Relaxed structures from a DFT study of interstitial Ti at the perfect screw dislocation in Ge (Fd-3m)

They can include metastable forms and reference structures, such as a clean host or a free molecule. Learned potentials proposed many of the starting structures, and made any amorphous part.

The defect in the dipole's cell (Ge576Ti, charge +2, net moment 2 μB), relaxed in r2SCAN:
577
Lattice="21.2816 -19.7002 2.0054 20.7081 19.7002 -2.014 0 0 16.0607" pbc="T T T"
Ge 30.169 10.254 -1
Ge 27.835 9.481 -0.772
Ge 13.867 6.9 -0.658
Ge 13.871 9.358 -0.724
Ge 25.518 6.194 -0.56
Ge 16.189 10.197 -0.582
Ge 23.174 10.282 -0.567
Ge 25.488 13.588 -0.607
Ge 18.553 6.135 -0.487
Ge 20.867 6.979 -0.477
Ge 20.858 9.438 -0.523
Ge 16.189 12.657 -0.548
Ge 23.169 12.743 -0.516
Ge 18.502 13.501 -0.48
Ge 18.586 3.678 -0.341
Ge 18.486 15.963 -0.35
Ge 20.791 16.815 -0.317
Ge 20.729 19.269 -0.058
Ge 16.447 0.379 -0.031
Ge 40.831 0.414 0.002
Ge 14.19 -0.474 0.051
Ge 5.843 0.472 0.085
Ti 36.161 1.181 0.055
Ge 30.061 0.559 0.291
Ge 25.748 -3.664 0.411
Ge 14.115 -2.937 0.376
Ge 5.718 2.92 0.374
Ge 36.033 3.735 0.444
Ge 28.067 -2.817 0.556
Ge 33.681 2.783 0.604
Ge 8.051 3.67 0.63
Ge 11.824 -6.293 0.749
Ge 11.836 -3.873 0.67
Ge 8.047 6.149 0.734
Ge 30.455 -6.976 0.871
Ge 31.34 6.976 0.885
Ge 10.358 9.416 1.011
Ge 31.354 9.438 0.956
Ge 9.472 -6.985 1.086
Ge 10.362 6.949 1.092
Ge 32.77 -6.178 1.228
Ge 28.988 6.281 1.219
Ge 12.695 10.187 1.236
Ge 32.757 -3.697 1.338
Ge 28.974 3.863 1.3
Ge 26.674 10.289 1.287
Ge 26.675 12.757 1.347
Ge 7.066 -2.776 1.439
Ge 12.754 2.797 1.406
Ge 15.051 6.104 1.399
Ge 17.363 9.396 1.442
Ge 24.349 9.47 1.423
Ge 15.01 13.469 1.447
Ge 22.04 6.165 1.537
Ge 17.371 6.937 1.493
Ge 24.354 7.01 1.458
Ge 19.678 10.239 1.482
Ge 19.671 12.699 1.524
Ge 21.984 13.54 1.516
Ge 4.753 -3.644 1.562
Ge 35.098 -2.973 1.597
Ge 26.698 2.918 1.591
Ge 15.071 3.643 1.552
Ge 10.755 -0.567 1.675
Ge 19.759 2.855 1.703
Ge 22.064 3.706 1.678
Ge 21.956 15.997 1.661
Ge 34.898 -0.538 1.948
Ge 26.63 0.455 1.911
Ge 17.54 -0.454 2.038
Ge 24.372 -0.4 1.993
Ge 2.3 0.44 1.986
Ge 12.972 0.37 1.966
Ge 19.84 0.402 1.984
Ge 6.976 -0.342 2.115
Ge 37.344 0.34 2.11
Ge 20.056 -16.835 2.279
Ge 22.361 -15.979 2.299
Ge 22.234 -3.699 2.304
Ge 17.595 -2.91 2.28
Ge 24.539 -2.845 2.348
Ge 22.326 -13.522 2.434
Ge 19.955 -6.996 2.441
Ge 15.287 -3.753 2.385
Ge 37.253 2.857 2.405
Ge 4.552 3.742 2.388
Ge 17.687 -12.749 2.475
Ge 24.642 -12.683 2.512
Ge 17.651 -10.287 2.529
Ge 24.635 -10.223 2.546
Ge 19.973 -9.455 2.485
Ge 15.3 -6.21 2.525
Ge 22.27 -6.155 2.451
Ge 15.337 -13.503 2.567
Ge 26.953 -6.923 2.621
Ge 10.625 -2.891 2.616
Ge 12.98 -9.49 2.738
Ge 26.952 -9.381 2.687
Ge 12.987 -7.04 2.744
Ge 29.303 -3.657 2.694
Ge 32.514 3.666 2.74
Ge 29.292 -6.131 2.816
Ge 9.202 3.007 2.764
Ge 32.532 6.132 2.819
Ge 30.088 0.59 2.937
Ge 9.104 0.597 3.049
Ge 30.17 10.269 3.022
Ge 33.977 -7.06 3.235
Ge 8.298 -6.13 3.165
Ge 30.165 3 3.228
Ge 11.549 6.112 3.171
Ge 8.316 -3.655 3.284
Ge 11.554 3.641 3.316
Ge 27.838 7.023 3.291
Ge 13.863 9.393 3.298
Ge 27.841 9.482 3.275
Ge 31.612 -2.896 3.37
Ge 13.873 6.928 3.364
Ge 16.189 10.205 3.433
Ge 23.171 10.273 3.446
Ge 25.484 13.575 3.395
Ge 18.546 6.127 3.525
Ge 25.518 6.2 3.463
Ge 20.861 6.972 3.532
Ge 20.854 9.431 3.486
Ge 16.181 12.664 3.467
Ge 23.167 12.733 3.495
Ge 18.497 13.501 3.543
Ge 36.278 -3.773 3.605
Ge 3.549 -2.84 3.629
Ge 16.263 2.816 3.619
Ge 25.534 3.743 3.593
Ge 38.593 -2.952 3.689
Ge 23.232 2.891 3.709
Ge 18.575 3.668 3.67
Ge 18.481 15.96 3.686
Ge 20.782 16.82 3.705
Ge 27.959 -0.348 3.865
Ge 38.592 -0.505 4.025
Ge 3.384 -0.397 3.984
Ge 21.002 -0.423 4.022
Ge 16.309 0.37 3.991
Ge 23.285 0.438 3.99
Ge 40.869 0.413 3.99
Ge 20.709 19.273 3.993
Ge 13.99 -0.49 4.101
Ge 33.941 0.381 4.072
Ge 5.641 0.459 4.066
Ge 23.53 -16.808 4.278
Ge 18.872 -16.018 4.315
Ge 18.763 -3.73 4.305
Ge 21.069 -2.877 4.28
Ge 31.729 -0.575 4.32
Ge 18.791 -6.187 4.442
Ge 25.737 -3.644 4.422
Ge 14.112 -2.938 4.39
Ge 5.717 2.921 4.391
Ge 18.837 -13.557 4.47
Ge 25.811 -13.502 4.522
Ge 21.158 -12.717 4.454
Ge 21.142 -10.256 4.496
Ge 23.462 -9.417 4.538
Ge 16.475 -7.023 4.52
Ge 23.451 -6.955 4.485
Ge 28.053 -2.781 4.54
Ge 36.034 3.668 4.462
Ge 14.152 -12.767 4.65
Ge 16.482 -9.482 4.557
Ge 25.771 -6.111 4.582
Ge 11.779 -3.685 4.646
Ge 33.728 2.809 4.627
Ge 28.132 -12.688 4.697
Ge 14.163 -10.311 4.697
Ge 28.129 -10.231 4.711
Ge 7.995 3.859 4.687
Ge 11.779 -6.164 4.751
Ge 8.002 6.278 4.764
Ge 30.463 -6.991 4.893
Ge 31.344 6.962 4.9
Ge 30.458 -9.451 4.966
Ge 10.364 9.424 5.027
Ge 31.351 9.427 4.968
Ge 9.465 -6.965 5.113
Ge 10.357 6.964 5.101
Ge 32.818 -6.306 5.229
Ge 29.032 6.154 5.248
Ge 32.825 -3.886 5.309
Ge 12.693 10.202 5.282
Ge 26.656 10.315 5.301
Ge 7.076 -2.818 5.42
Ge 29.026 3.676 5.36
Ge 15.049 6.087 5.412
Ge 24.343 9.469 5.44
Ge 26.657 12.77 5.367
Ge 12.764 2.758 5.453
Ge 17.369 6.931 5.509
Ge 24.345 7.01 5.475
Ge 17.363 9.393 5.456
Ge 19.683 10.23 5.496
Ge 19.679 12.689 5.535
Ge 15.014 13.471 5.472
Ge 21.992 13.542 5.528
Ge 4.759 -3.665 5.562
Ge 35.103 -2.953 5.611
Ge 26.698 2.919 5.609
Ge 15.08 3.62 5.571
Ge 22.031 6.169 5.551
Ge 9.072 0.55 5.69
Ge 19.751 2.856 5.714
Ge 22.056 3.712 5.69
Ge 21.968 16.003 5.67
Ge 26.823 0.471 5.892
Ge 17.535 -0.457 6.003
Ge 35.181 -0.495 5.956
Ge 6.857 -0.39 5.979
Ge 24.506 -0.392 6.003
Ge 19.818 0.402 5.971
Ge 37.427 0.384 6.029
Ge 12.854 0.324 6.13
Ge 2.298 0.437 6.056
Ge 20.05 -16.837 6.287
Ge 22.36 -15.99 6.305
Ge 22.244 -3.689 6.324
Ge 17.587 -2.911 6.286
Ge 22.332 -13.531 6.449
Ge 15.282 -3.758 6.403
Ge 24.556 -2.837 6.375
Ge 37.283 2.83 6.365
Ge 4.545 3.741 6.399
Ge 17.661 -12.746 6.502
Ge 24.647 -12.69 6.526
Ge 17.652 -10.287 6.55
Ge 19.972 -9.45 6.505
Ge 19.96 -6.991 6.461
Ge 15.3 -6.215 6.533
Ge 22.276 -6.149 6.469
Ge 15.339 -13.573 6.61
Ge 24.633 -10.232 6.56
Ge 26.947 -6.953 6.629
Ge 9.204 2.873 6.631
Ge 12.973 -9.488 6.726
Ge 26.959 -9.419 6.694
Ge 12.977 -7.029 6.708
Ge 29.263 -3.667 6.676
Ge 32.49 3.651 6.749
Ge 29.271 -6.137 6.822
Ge 10.627 -3.02 6.78
Ge 32.518 6.125 6.843
Ge 31.708 -0.619 6.958
Ge 30.168 10.256 7.034
Ge 10.726 -0.612 7.064
Ge 8.277 -6.126 7.191
Ge 31.614 -3.032 7.228
Ge 11.529 6.106 7.178
Ge 33.975 -7.042 7.3
Ge 8.277 -3.657 7.333
Ge 11.514 3.633 7.3
Ge 27.828 7.032 7.256
Ge 13.871 9.355 7.306
Ge 27.835 9.482 7.259
Ge 30.181 2.879 7.386
Ge 13.867 6.898 7.372
Ge 16.188 10.196 7.448
Ge 25.488 13.588 7.424
Ge 18.553 6.135 7.543
Ge 25.518 6.194 7.471
Ge 20.858 9.437 7.507
Ge 23.175 10.282 7.464
Ge 16.188 12.657 7.481
Ge 23.169 12.743 7.514
Ge 36.28 -3.772 7.607
Ge 3.571 -2.844 7.635
Ge 16.281 2.824 7.646
Ge 25.529 3.737 7.614
Ge 20.867 6.978 7.553
Ge 18.505 13.487 7.551
Ge 38.582 -2.922 7.714
Ge 23.223 2.89 7.716
Ge 18.586 3.678 7.69
Ge 18.491 15.943 7.672
Ge 20.79 16.813 7.714
Ge 33.833 0.325 7.895
Ge 38.546 -0.468 7.999
Ge 3.526 -0.397 8.007
Ge 20.978 -0.423 8.011
Ge 27.839 -0.391 8.025
Ge 16.448 0.379 7.999
Ge 23.278 0.434 7.957
Ge 40.821 0.407 8.032
Ge 20.728 19.268 7.966
Ge 14.19 -0.474 8.081
Ge 5.843 0.471 8.116
Ge 23.519 -16.806 8.301
Ge 18.878 -16.013 8.33
Ge 18.755 -3.725 8.316
Ge 21.061 -2.876 8.291
Ge 30.051 0.553 8.313
Ge 25.746 -3.666 8.442
Ge 14.115 -2.937 8.406
Ge 5.719 2.919 8.402
Ge 36.063 3.636 8.425
Ge 18.845 -13.557 8.476
Ge 25.813 -13.501 8.546
Ge 21.159 -12.716 8.463
Ge 21.145 -10.258 8.509
Ge 16.466 -7.025 8.537
Ge 23.45 -6.961 8.501
Ge 18.781 -6.184 8.456
Ge 16.473 -9.483 8.572
Ge 23.463 -9.419 8.552
Ge 25.77 -6.127 8.594
Ge 28.063 -2.818 8.584
Ge 33.754 2.759 8.577
Ge 14.14 -12.761 8.656
Ge 14.144 -10.294 8.711
Ge 11.836 -3.873 8.701
Ge 8.051 3.67 8.66
Ge 28.126 -12.666 8.763
Ge 28.125 -10.213 8.756
Ge 11.824 -6.293 8.781
Ge 8.047 6.148 8.763
Ge 30.459 -6.977 8.9
Ge 31.343 6.976 8.92
Ge 30.462 -9.444 8.982
Ge 10.358 9.415 9.041
Ge 31.356 9.437 8.989
Ge 9.471 -6.984 9.118
Ge 10.362 6.948 9.122
Ge 28.991 6.282 9.25
Ge 32.775 -6.183 9.256
Ge 28.978 3.863 9.332
Ge 12.695 10.183 9.267
Ge 26.675 10.289 9.318
Ge 32.774 -3.706 9.352
Ge 12.753 2.797 9.437
Ge 15.05 6.104 9.43
Ge 26.675 12.757 9.378
Ge 7.066 -2.777 9.47
Ge 17.371 6.936 9.524
Ge 24.354 7.011 9.489
Ge 17.363 9.395 9.472
Ge 24.349 9.47 9.454
Ge 19.68 10.234 9.514
Ge 15.01 13.466 9.478
Ge 21.985 13.538 9.547
Ge 4.753 -3.645 9.592
Ge 35.104 -2.949 9.618
Ge 26.702 2.919 9.622
Ge 15.071 3.642 9.583
Ge 22.04 6.165 9.569
Ge 19.673 12.692 9.556
Ge 10.754 -0.567 9.705
Ge 19.759 2.855 9.734
Ge 22.064 3.705 9.71
Ge 21.957 15.995 9.69
Ge 34.982 -0.502 9.914
Ge 26.627 0.455 9.942
Ge 24.37 -0.399 10.026
Ge 2.301 0.439 10.019
Ge 12.971 0.369 9.996
Ge 19.84 0.402 10.015
Ge 37.286 0.389 9.98
Ge 17.539 -0.454 10.068
Ge 6.976 -0.342 10.147
Ge 20.05 -16.839 10.301
Ge 22.354 -15.981 10.325
Ge 22.233 -3.699 10.335
Ge 17.594 -2.91 10.31
Ge 15.287 -3.753 10.416
Ge 24.538 -2.845 10.378
Ge 37.267 2.835 10.366
Ge 4.554 3.742 10.416
Ge 22.326 -13.523 10.463
Ge 17.657 -12.758 10.506
Ge 24.64 -12.684 10.541
Ge 19.968 -9.458 10.516
Ge 19.954 -6.999 10.471
Ge 22.269 -6.156 10.481
Ge 15.336 -13.597 10.601
Ge 17.649 -10.297 10.56
Ge 24.635 -10.223 10.576
Ge 15.3 -6.209 10.556
Ge 10.625 -2.891 10.647
Ge 26.952 -9.381 10.717
Ge 26.952 -6.924 10.651
Ge 29.302 -3.66 10.719
Ge 32.54 3.645 10.712
Ge 12.981 -9.49 10.771
Ge 12.987 -7.04 10.775
Ge 29.292 -6.132 10.843
Ge 9.201 3.006 10.795
Ge 32.542 6.114 10.843
Ge 30.085 0.6 10.941
Ge 9.104 0.597 11.08
Ge 30.172 10.267 11.054
Ge 8.298 -6.13 11.197
Ge 11.549 6.111 11.202
Ge 33.979 -7.064 11.262
Ge 8.316 -3.656 11.315
Ge 30.189 3.005 11.251
Ge 11.554 3.641 11.347
Ge 27.838 7.022 11.32
Ge 13.863 9.393 11.329
Ge 27.842 9.482 11.306
Ge 31.618 -2.912 11.375
Ge 13.872 6.927 11.395
Ge 25.484 13.575 11.426
Ge 25.519 6.2 11.494
Ge 20.855 9.43 11.519
Ge 16.189 10.204 11.464
Ge 23.171 10.273 11.477
Ge 16.182 12.662 11.496
Ge 23.167 12.733 11.526
Ge 36.279 -3.774 11.616
Ge 16.262 2.816 11.65
Ge 25.536 3.743 11.623
Ge 18.546 6.127 11.556
Ge 20.861 6.971 11.564
Ge 18.497 13.5 11.571
Ge 38.595 -2.965 11.706
Ge 3.55 -2.841 11.661
Ge 23.233 2.891 11.741
Ge 18.574 3.667 11.701
Ge 18.482 15.96 11.703
Ge 20.784 16.817 11.734
Ge 38.578 -0.507 11.85
Ge 27.965 -0.347 11.892
Ge 3.384 -0.398 12.015
Ge 16.308 0.37 12.021
Ge 23.284 0.438 12.022
Ge 40.859 0.406 12.019
Ge 20.704 19.269 12.017
Ge 13.989 -0.49 12.131
Ge 21.002 -0.423 12.054
Ge 33.969 0.381 12.057
Ge 5.641 0.459 12.098
Ge 23.533 -16.808 12.3
Ge 18.871 -16.019 12.34
Ge 18.763 -3.73 12.335
Ge 21.069 -2.877 12.311
Ge 31.751 -0.582 12.271
Ge 14.112 -2.937 12.42
Ge 5.716 2.921 12.421
Ge 36.058 3.659 12.426
Ge 18.84 -13.559 12.488
Ge 21.157 -12.716 12.481
Ge 21.143 -10.256 12.525
Ge 23.452 -6.954 12.515
Ge 18.79 -6.188 12.472
Ge 25.739 -3.643 12.452
Ge 25.812 -13.502 12.55
Ge 16.479 -9.484 12.583
Ge 23.463 -9.416 12.567
Ge 16.475 -7.025 12.55
Ge 25.772 -6.11 12.611
Ge 28.056 -2.78 12.567
Ge 33.748 2.804 12.624
Ge 14.159 -12.778 12.654
Ge 28.133 -12.687 12.726
Ge 14.164 -10.323 12.725
Ge 28.13 -10.229 12.74
Ge 11.779 -3.685 12.677
Ge 7.995 3.859 12.717
Ge 11.779 -6.163 12.781
Ge 8.002 6.279 12.795
Ge 30.465 -6.987 12.921
Ge 31.35 6.951 12.918
Ge 30.46 -9.449 12.996
Ge 31.355 9.419 12.998
Ge 9.466 -6.966 13.145
Ge 10.357 6.965 13.131
Ge 10.363 9.425 13.058
Ge 32.823 -6.303 13.256
Ge 32.827 -3.88 13.331
Ge 29.035 6.153 13.277
Ge 12.692 10.204 13.313
Ge 26.656 10.314 13.332
Ge 29.035 3.675 13.379
Ge 15.049 6.087 13.442
Ge 26.658 12.77 13.398
Ge 7.077 -2.818 13.451
Ge 12.764 2.758 13.484
Ge 17.369 6.931 13.54
Ge 24.345 7.01 13.506
Ge 17.363 9.393 13.486
Ge 24.343 9.469 13.471
Ge 19.682 10.233 13.527
Ge 15.013 13.464 13.503
Ge 4.759 -3.665 13.593
Ge 35.12 -2.963 13.643
Ge 26.704 2.919 13.637
Ge 15.08 3.621 13.602
Ge 22.031 6.169 13.583
Ge 19.677 12.694 13.567
Ge 21.992 13.542 13.559
Ge 9.073 0.55 13.721
Ge 19.751 2.856 13.745
Ge 22.056 3.711 13.721
Ge 21.968 16.003 13.701
Ge 37.533 0.361 13.929
Ge 26.829 0.471 13.92
Ge 17.534 -0.457 14.033
Ge 35.196 -0.494 13.96
Ge 6.858 -0.39 14.01
Ge 24.509 -0.391 14.034
Ge 19.816 0.402 14.002
Ge 2.295 0.436 14.087
Ge 12.854 0.325 14.161
Ge 20.068 -16.839 14.294
Ge 22.373 -15.991 14.332
Ge 17.586 -2.911 14.316
Ge 37.351 2.848 14.302
Ge 15.282 -3.759 14.434
Ge 22.245 -3.689 14.354
Ge 24.558 -2.837 14.405
Ge 4.547 3.741 14.431
Ge 22.335 -13.531 14.474
Ge 17.664 -12.745 14.518
Ge 19.973 -9.449 14.533
Ge 19.96 -6.99 14.49
Ge 22.277 -6.148 14.499
Ge 15.346 -13.58 14.619
Ge 24.649 -12.69 14.555
Ge 17.654 -10.286 14.576
Ge 24.634 -10.231 14.589
Ge 15.3 -6.216 14.562
Ge 12.973 -9.489 14.748
Ge 26.96 -9.418 14.724
Ge 12.977 -7.029 14.737
Ge 26.947 -6.952 14.659
Ge 29.26 -3.668 14.704
Ge 9.203 2.873 14.662
Ge 10.627 -3.02 14.81
Ge 32.497 3.636 14.755
Ge 29.272 -6.139 14.851
Ge 31.637 -0.635 14.888
Ge 32.517 6.115 14.87
Ge 10.726 -0.611 15.095
Ge 8.277 -6.126 15.221
Ge 11.529 6.106 15.209
Ge 33.971 -7.038 15.331
Ge 31.616 -3.039 15.255
Ge 11.513 3.633 15.33
Ge 27.829 7.031 15.284
Ge 8.277 -3.657 15.363
Ge 30.181 2.88 15.415
Ge 36.278 -3.78 15.644
Ge 25.531 3.737 15.641
Ge 38.577 -2.933 15.73
Ge 3.572 -2.844 15.665
Ge 16.281 2.824 15.676
Ge 23.224 2.89 15.745
Ge 38.56 -0.478 16.007
Ge 3.526 -0.396 16.037
Ge 20.978 -0.423 16.041
Ge 33.692 0.299 15.987
Ge 23.279 0.434 15.986
Ge 27.846 -0.391 16.054
Ge 23.522 -16.807 16.332
Ge 18.933 -16.002 16.35
Ge 18.755 -3.725 16.346
Ge 21.061 -2.876 16.321
Ge 18.854 -13.546 16.493
Ge 21.169 -12.712 16.491
Ge 21.148 -10.254 16.537
Ge 23.452 -6.959 16.53
Ge 18.782 -6.184 16.486
Ge 25.813 -13.501 16.576
Ge 16.474 -9.484 16.598
Ge 23.466 -9.417 16.581
Ge 16.465 -7.024 16.567
Ge 25.772 -6.126 16.625
Ge 14.132 -12.759 16.652
Ge 14.143 -10.289 16.736
Ge 28.126 -12.666 16.794
Ge 28.125 -10.213 16.787
Ge 30.462 -9.444 17.013
